Calculated properties

crystal  symmetry  theory  remark  result
Lu7YO12  I212121  r²SCAN  signs depend on the cell's orientation  Pockels coefficient (r52) -0.13 pm/V; Pockels coefficient (r41) -0.07 pm/V; Pockels coefficient (r63) -0.06 pm/V
rhombohedral potassium niobate  R3m  r²SCAN  signs depend on the cell's orientation  Pockels coefficient (r33) -30.6 pm/V; Pockels coefficient (r51) -27.2 pm/V; Pockels coefficient (r13) -16.8 pm/V; Pockels coefficient (r22) 11.2 pm/V
manganese tetraphosphide  Cc  r²SCAN  signs depend on the cell's orientation  Pockels coefficient (r33) -1.48 pm/V; Pockels coefficient (r31) -0.84 pm/V; Pockels coefficient (r53) -0.84 pm/V; Pockels coefficient (r11) -0.63 pm/V; Pockels coefficient (r23) -0.44 pm/V; Pockels coefficient (r42) -0.36 pm/V
BCBF  Cm  r²SCAN  signs depend on the cell's orientation  Pockels coefficient (r42) 0.38 pm/V; Pockels coefficient (r21) -0.30 pm/V; Pockels coefficient (r53) 0.15 pm/V; Pockels coefficient (r11) -0.10 pm/V
Mg2TiO4  P4122  r²SCAN  signs depend on the cell's orientation  Pockels coefficient (r41) -0.34 pm/V
lithium hydrogen selenite  P212121  r²SCAN  signs depend on the cell's orientation  Pockels coefficient (r63) 0.64 pm/V; Pockels coefficient (r41) 0.47 pm/V; Pockels coefficient (r52) -0.10 pm/V
ordered AlSb0.5P0.5  P-4m2  r2SCAN and r2SCAN+rVV10  signs depend on the cell's orientation  Pockels coefficient (r13) -1.04 pm/V; Pockels coefficient (r51) -0.87 pm/V
beta-KBiP2Se6  -  r2SCAN and r2SCAN+rVV10  signs depend on the cell's orientation  Pockels coefficient (r32) 0.37 pm/V; Pockels coefficient (r63) 0.23 pm/V
Al3AsSe3  Cm  r2SCAN and r2SCAN+rVV10  signs depend on the cell's orientation  Pockels coefficient (r13) -0.56 pm/V; Pockels coefficient (r21) 0.30 pm/V; Pockels coefficient (r62) 0.22 pm/V; Pockels coefficient (r33) -0.20 pm/V
CdC2H3PO3·H2O  Pmn21  r2SCAN and r2SCAN+rVV10  signs depend on the cell's orientation  Pockels coefficient (r33) 1.79 pm/V; Pockels coefficient (r23) -0.83 pm/V; Pockels coefficient (r13) 0.81 pm/V; Pockels coefficient (r51) 0.13 pm/V; Pockels coefficient (r42) 0.04 pm/V
MgSc2SnO6  R3  r²SCAN  signs depend on the cell's orientation  Pockels coefficient (r33) 4.36 pm/V; Pockels coefficient (r22) -1.21 pm/V; Pockels coefficient (r11) -1.11 pm/V; Pockels coefficient (r13) -0.88 pm/V; Pockels coefficient (r51) -0.44 pm/V; Pockels coefficient (r41) -0.41 pm/V
ZnAlON  Pca21  r²SCAN  signs depend on the cell's orientation  Pockels coefficient (r33) -1.81 pm/V; Pockels coefficient (r51) 1.53 pm/V; Pockels coefficient (r13) 0.86 pm/V; Pockels coefficient (r23) -0.79 pm/V; Pockels coefficient (r42) 0.54 pm/V
alpha-LiSiON  -  r²SCAN  signs depend on the cell's orientation  Pockels coefficient (r33) -1.46 pm/V; Pockels coefficient (r51) 0.20 pm/V; Pockels coefficient (r42) 0.20 pm/V; Pockels coefficient (r13) -0.19 pm/V; Pockels coefficient (r23) 0.17 pm/V
MgRh2SnO6  R3  r²SCAN  signs depend on the cell's orientation  Pockels coefficient (r33) -2.81 pm/V; Pockels coefficient (r22) 0.80 pm/V; Pockels coefficient (r13) -0.59 pm/V; Pockels coefficient (r11) -0.48 pm/V; Pockels coefficient (r51) -0.17 pm/V; Pockels coefficient (r41) -0.06 pm/V
La3Y5O12  P1  r²SCAN  signs depend on the cell's orientation  Pockels coefficient (r62) -0.11 pm/V; Pockels coefficient (r41) -0.11 pm/V; Pockels coefficient (r33) 0.10 pm/V; Pockels coefficient (r23) -0.06 pm/V; Pockels coefficient (r42) 0.03 pm/V; Pockels coefficient (r31) -0.02 pm/V
Bi3InS6  R3m  r2SCAN and r2SCAN+rVV10  signs depend on the cell's orientation  Pockels coefficient (r33) -1.70 pm/V; Pockels coefficient (r51) 0.86 pm/V; Pockels coefficient (r22) -0.71 pm/V; Pockels coefficient (r13) -0.01 pm/V